Simulation summary

CeNi4Si in Cmmm, #65, under biaxial strain of -0.75% in the (001) plane | DFT-PBE | longest distance from Ce to its first shell of neighbours 3.234 Å | strain normal to the (001) plane 0.626 %
Ce2Pt2CdPb in Cm, +3% biaxial strain in the (001) plane | DFT-PBE | longest distance from Ce to its first shell of neighbours 3.043 Å | strain normal to the (001) plane -2.049 %
CaCeZr2O7 in Imma, +1.5% biaxial strain in the (100) plane | DFT-PBE | longest distance from Ce to its first shell of neighbours 2.611 Å | strain normal to the (100) plane -0.931 %